| Compound | System | Functional | Remark | Charge state with minimum formation energy at the In0.5Ga0.5As VBM [e] | Thermodynamically stable charge state at E_F = E_CBM in In0.5Ga0.5As [e] |
|---|---|---|---|---|---|
| an As dangling bond (backed by one As, one Ga and one In) with added OH near the interface of Al2O3 on As-terminated In0.5Ga0.5As(001) | 1.3 Å into the In0.5Ga0.5As from interface 2, the lower As-terminated (001) face of In0.5Ga0.5As against Al2O3 | HISS | one site in one model; shallow levels aren't counted; a lower structure may be missing; the passivant also bonds to other atoms; the passivant doesn't stay bonded at the defect; the defect moves or rebonds away from this site; its depth differs with its charge | 0.00 | -2 |